Computed values

Crystal, Symmetry, Case, Functional, Remark, Conduction-band effective mass [mₑ]
orthorhombic sulfuryl dichloride (SO₂Cl₂), Fdd2, at a pressure of 4 GPa, HSE06+D3, -, 1.43
CuGa2PS2, I-4m2, +3% uniaxial strain along [001], AM05, -, 0.13
Mg2CdHgTe4, I-4, -, GLLB-SC, -, 0.16
rhombohedral manganous sulfide (MnS), R3̄m, -, DFT (PBEsol), -, 0.71
Na2InBiI6, R3, +1% biaxial strain in the (0001) plane, r2SCAN meta-GGA, doubtful: the result may have an error that comes from the set-up or the analysis, 0.66
monoclinic CaKPO₄, P2₁/c, -, SG4, -, 0.57
rhombohedral VGaMg₂O₆, R3, -, WC, -, 1.16
tetragonal dimagnesium titanate (Mg₂TiO₄), P4₃22, -, r2SCAN meta-GGA, -, 3.80
M'-lutetium orthotantalate, P2/c, "biaxial ε_∥ = +1%, (100) plane", mBJ, -, 2.70
trigonal AsAl₄B₃N₈, P3m1, -, r2SCAN+D3(BJ), -, 0.74
orthorhombic GaAl₂YN₄, Cmmm, -, revTPSS, -, 0.23
cubic C₄H₁₂Br₄FeAs, F4̄3m, -, rVV10, -, 8.38
monoclinic Sr₂SOCl₂, C2, -, r2SCAN+D3(BJ), -, 0.85
triclinic C₄H₆N₄O₃S₂, P1̄, -, rVV10, -, 2.68
tetragonal Fr₂AsOF₅, I4mm, -0.8% [110] uniaxial strain, DFT-LDA, -, 0.64
orthorhombic carbon ditelluride (CTe₂), Pbcn, "biaxial ε_∥ = +0.8%, (001) plane", HSE06+D3, doubtful, 0.76